Calculations on an In vacancy near the interface of Al2O3 on In-terminated InP(001) (0.2 Å into the InP from interface 1, the upper cation-terminated (001) face of InP against Al2O3, at a site bonded to 3 O + 2 P) with HSE06 (remark: one site in one model; shallow levels aren't counted; the defect moves or rebonds away from this site; includes a wider rearrangement of the stack) yield an energetically favoured charge state with EF at the top of the InP valence band of 3 e and a stable charge state at the CBM of InP of -3 e.